Calculated properties

With strained cells' levels (r2SCAN, without spin-orbit coupling), we obtain for Ca3SnF2 (Pnma) (temperature: 600, bands: hse06, carriers: holes, doping: 19) a valence-band deformation potential of 2.5 eV. With strained cells' levels (r2SCAN, without spin-orbit coupling), we obtain for SrZrO3 (Pnma) a valence-band deformation potential of 3.3 eV. Calculations on Ag2Ga2SeS3 (C2) (temperature: 600, bands: hse06, carriers: holes, doping: 19) with strained cells' levels (r2SCAN, without spin-orbit coupling) yield a valence-band deformation potential of 2.4 eV. Calculations on SnSi2Te6 (C2/c) with strained cells' levels (r2SCAN, without spin-orbit coupling) yield a valence-band deformation potential of 2.0 eV. With strained cells' levels (r2SCAN, without spin-orbit coupling), we obtain for ordered Hg0.25Zn0.75S (Pmn2_1) a valence-band deformation potential of 2.1 eV. Calculations on Pb5Ti5O14 (P1) with strained cells' levels (r2SCAN, without spin-orbit coupling) yield a valence-band deformation potential of 1.1 eV. With strained cells' levels (r2SCAN, without spin-orbit coupling), we obtain for Zn2Sn2Sb3P (C2) a valence-band deformation potential of 2.2 eV. With strained cells' levels (r2SCAN, without spin-orbit coupling), we obtain for chalcopyrite-type ZnGeP2 a valence-band deformation potential of 2.0 eV. With strained cells' levels (r2SCAN, without spin-orbit coupling), we obtain for Sr2AuSb (Fm-3m) a valence-band deformation potential of 0.3 eV. Calculations on CdGa4As4S (R3m) with strained cells' levels (r2SCAN, without spin-orbit coupling) yield a valence-band deformation potential of 2.8 eV. With strained cells' levels (r2SCAN, without spin-orbit coupling), we obtain for α-KNO3 (Pnma) (temperature: 300, bands: hse06, carriers: holes, doping: 19) a valence-band deformation potential of 0.9 eV. Calculations on Ag2Ga2Te3S (C2) (temperature: 600, bands: hse06, carriers: holes, doping: 19) with strained cells' levels (r2SCAN, without spin-orbit coupling) yield a valence-band deformation potential of 1.9 eV.